We ran GGA-PBEsol on the neutral boron interstitial in Al3Ag4 in No. 1 (28-atom cell) and found that its density of states within about 0.4 eV of the Fermi energy is 0.281 states/eV per atom.

We ran AM05 on NbCo3NiAg in R3m and found that its density of states within about 0.4 eV of the Fermi energy is 1.140 states/eV per atom, its near-EF spin polarization is -38.64 % and its maximum local spin moment is 0.772 μB.

When a chromium dopant on a molybdenum site (8-fold site) in Mo3W2Ta4 in No. 164 (1 in 12) is calculated with r²SCAN, the density of states within about 0.4 eV of the Fermi energy is 0.625 states/eV per atom.

We ran r2SCAN+rVV10 on a lead dopant on a magnesium site in Pt2Mg in No. 141 (1 in 8) and found that its density of states within about 0.4 eV of the Fermi energy is 0.398 states/eV per atom.

We ran HSE on Co3Hf2Si4 in No. 14 and found that its density of states within about 0.4 eV of the Fermi energy is 0.291 states/eV per atom.

We ran r²SCAN on a barium dopant on a calcium site in Ti2CaO4 in No. 63 (1 in 6) and found that its density of states within about 0.4 eV of the Fermi energy is 0.405 states/eV per atom.

When Si substituting for As (3-fold site) in Ba2PtAs2 in C2/m (1 in 12) is calculated with GGA-PBEsol, the density of states within about 0.4 eV of the Fermi energy is 0.425 states/eV per atom.

When Bi2AuF12 in No. 2 is calculated with rVV10, the density of states within about 0.4 eV of the Fermi energy is 0.224 states/eV per atom, the Voigt–Reuss–Hill shear modulus is 12.92 GPa, the Hill-averaged Young's modulus is 34.38 GPa and the VRH Poisson's ratio is 0.330.

When a titanium dopant on a palladium site (site 2 of 2) in D022 Pd3Nb (1 in 27) is calculated with vdW-DF3-opt1, the density of states within about 0.4 eV of the Fermi energy is 0.665 states/eV per atom.

We ran SOGGA on Pd substituting for Co in ZrCo2BSi in I4mm (1 in 10) and found that its density of states within about 0.4 eV of the Fermi energy is 0.539 states/eV per atom.

When a neutral Mg vacancy in MgLa3O in Pm-3m (40-atom cell) is calculated with AM05, the density of states within about 0.4 eV of the Fermi energy is 0.957 states/eV per atom.

We ran r2SCAN+SOC on a cesium dopant on a barium site in Sn3Pd4LaBa2 in No. 21 (1 in 6) and found that its density of states within about 0.4 eV of the Fermi energy is 0.575 states/eV per atom.